Calculated properties

| compound | space group | theory | result |
|---|---|---|---|
| orthorhombic SnSi₂Ge₃ | Cmc2₁ | DFT (PBEsol) | ρ 4.663 g/cm^3; average nearest-neighbour interatomic distance 2.432 Å; a-axis length 12.07 Å; b-axis lattice constant 6.976 Å; lattice parameter c 6.642 Å; mean interatomic distance between silicon and its 4 nearest neighbouring atoms 2.401 Å |
| monoclinic Ta₂NbMoC₃ | Pm | DFT (PBEsol) | ρ 11.72 g/cm^3; average nearest-neighbour interatomic distance 2.150 Å; a-axis length 5.358 Å; b-axis lattice constant 3.097 Å; lattice parameter c 10.18 Å; conventional unit-cell parameter β 100.2 degrees |